PET-OMAD-S (machine-learned potential) run on Cd2STe in R-3m finished: volume = 23 Å³ per atom
PBEsol run on Ba3Zn2Sb4 in C2/m finished: volume = 32 Å³ per atom
r2SCAN run on ZnMnSr2O2Te2 in Cm finished: volume = 24 Å³ per atom
vdW-DF3-opt2 run on TaRbSCl4 in C2 finished: volume = 27 Å³ per atom
HSE06 run on CaScTaAu2 in I-4m2 finished: volume = 23 Å³ per atom
r2SCAN run on CuAg2Mo2 in I4mm finished: volume = 15 Å³ per atom
PBEsol run on AlNb2Sc in P4/mmm finished: volume = 18 Å³ per atom
PET-OMat-S (machine-learned potential) run on TiGeO4 in Cmmm finished: volume = 10 Å³ per atom